{"compound": "SrPd2In", "space_group": "P63/mmc", "system": "+0.5% uniaxial strain along [11-20]", "method": "PBEsol", "density of states within about 0.2 eV of the Fermi energy [states/eV per atom]": 0.475, "E_strain [meV atom⁻¹]": 0.111, "applied uniaxial stress (σ > 0 for tension) [GPa]": 0.397}
{"compound": "AgCsS", "space_group": "P-6m2", "method": "MACE-MPA-0 (machine-learned potential)", "c44 [GPa]": 6.90, "isotropic Poisson ratio (VRH)": 0.302, "longitudinal wave velocity of the polycrystalline aggregate [km/s]": 2.904, "aggregate shear-wave velocity V_S [km/s]": 1.548, "elastic-constant Debye temperature T_D [K]": 164.7}
{"compound": "MoSe3TeZr", "space_group": "P3m1", "system": "+1% (0001) biaxial strain", "method": "rVV10", "density of states within about 0.2 eV of the Fermi energy [states/eV per atom]": 0.423, "E_strain [meV atom⁻¹]": 1.682, "average in-plane stress (tensile positive) [GPa]": 1.033}
{"compound": "S4TeZn5", "space_group": "I-4", "method": "AM05", "electron band mass [mₑ]": 0.15}